a-InGaZnO<sub>4</sub> at a low density of 5.53 g/cm³, O atom (neighbours Ga at 1.85 Å (which has 3 O), Zn at 1.94 Å (4 O), In at 2.12 Å (6 O); 2.89 Å from the defect) at an O vacancy (charge 0; the missing O was bonded to 1 In, 1 Ga and 1 Zn; nearest metals Ga at 1.6 Å, In at 1.8 Å, Zn at 1.9 Å, Zn at 3.1 Å and Zn at 3.1 Å) by r2SCAN meta-GGA (remark: not checked against measurements; a learned potential made the glass; includes a lasting rearrangement of the glass; with the core hole its sign may differ) -> initial-state O 1s binding-energy shift (relative to its element's mean in the defect-free film) -0.36 eV, initial-state O 1s binding-energy shift (relative to the same atom without the defect) -0.75 eV